Computed values

rev-vdW-DF2 gives an ordered monolayer of the thiol C4H10S (R-SH → RS* + ½ H2, R = butyl) on unfunctionalized RuAl(110) (3.19 molecules per nm², 2 per cell) (remark: this kind of calculation missed its lab check; r2SCAN+rVV10's magnetism here may be an artefact; such tilts were far too large) an average tail tilt angle from the surface normal of 63.5 degrees.
rev-vdW-DF2 gives an ordered monolayer of the amine C8H19N (R-NH2 → RNH2*, R = octyl) on bare Nb(110) surface (5.21 molecules per nm², 2 per cell) (remark: this kind of calculation missed its lab check; such tilts were far too large) an average tail tilt angle from the surface normal of 24.5 degrees.
rev-vdW-DF2 gives an ordered monolayer of the carboxylic acid C8H8O2 (R-COOH → RCOO* + H*, R = benzyl, H* on a surface anion) on adsorbate-free monoclinic HfO2(001) surface (3.79 molecules per nm², 2 per cell) (remark: this kind of calculation missed its lab check; such tilts were far too large; includes a rearrangement of the surface) an average tail tilt angle from the surface normal of 48 degrees.
rev-vdW-DF2 gives an ordered monolayer of C6H6O (R-OH → RO* + H*, R = phenyl, H* on a surface anion) on adsorbate-free monoclinic WO3(001) surface (3.69 molecules per nm², 2 per cell) (remark: this kind of calculation missed its lab check; such tilts were far too large; protons moved, so the layer isn't quite the equation's product) an average tail tilt angle from the surface normal of 38 degrees.
rev-vdW-DF2 gives an ordered monolayer of the sulfonic acid C6H6O3S (R-SO3H → RSO3* + ½ H2, R = phenyl) on bare Pt(111) surface (4.28 molecules per nm², 2 per cell) (remark: this kind of calculation missed its lab check; such tilts were far too large; includes a rearrangement of the surface) an average tail tilt angle from the surface normal of 0.0 degrees.
rev-vdW-DF2 predicts that an ordered monolayer of the silanetriol C7H10O3Si (O-H* + R-Si(OH)3 → O-Si(OH)2R* + H2O, R = benzyl) on 4H-SiC(0001), with one OH on each top Si atom (3.49 molecules per nm², 2 per cell) (remark: this kind of calculation missed its lab check; on the hexagonally stacked one of this polytype's two terraces; such tilts were far too large; the silanes aren't cross-linked) has an average tail tilt angle from the surface normal of 23 degrees.
rev-vdW-DF2 predicts that an ordered monolayer of the thiol C11H24S (R-SH → RS* + ½ H2, R = undecyl) on bare Ta(110) surface (5.21 molecules per nm², 2 per cell) (remark: this kind of calculation missed its lab check; such tilts were far too large) has an average tail tilt angle from the surface normal of 28.5 degrees.
rev-vdW-DF2 predicts that an ordered monolayer of the amine C6H7N (R-NH2 → RNH2*, R = phenyl) on bare Pd(111) (5.09 molecules per nm², 2 per cell) (remark: this kind of calculation missed its lab check; r2SCAN+rVV10's magnetism here may be an artefact; such tilts were far too large; not every molecule is bonded to the surface; without spin, though the layer may be magnetic) has an average tail tilt angle from the surface normal of 43 degrees.
rev-vdW-DF2 gives an ordered monolayer of the silanetriol C6H8O3Si (O-H* + R-Si(OH)3 → O-Si(OH)2R* + H2O, R = phenyl) on hydroxylated (1-102) surface of α-Al2O3, with 4.1 terminal and 4.1 bridging OH per square nanometre (4.11 molecules per nm², 2 per cell) (remark: this kind of calculation missed its lab check; such tilts were far too large; the silanes aren't cross-linked; protons moved, so the layer isn't quite the equation's product) an average tail tilt angle from the surface normal of 32 degrees.
rev-vdW-DF2 gives an ordered monolayer of the sulfonic acid C12H26O3S (R-SO3H → RSO3* + H*, R = dodecyl, H* on a surface anion) on bare tetragonal SrTiO3(001), TiO2-ended (4.95 molecules per nm², 3 per cell) (remark: this kind of calculation missed its lab check; such tilts were far too large) an average tail tilt angle from the surface normal of 31 degrees.
rev-vdW-DF2 gives an ordered monolayer of the phosphonic acid C6H6F9O3P (R-PO(OH)2 → RPO3H* + H*, R = 1H,1H,2H,2H-perfluorohexyl, H* on a surface anion) on unfunctionalized GaN(10-10) (2.43 molecules per nm², 2 per cell) (remark: this kind of calculation missed its lab check; such tilts were far too large; protons moved, so the layer isn't quite the equation's product) an average tail tilt angle from the surface normal of 63.5 degrees.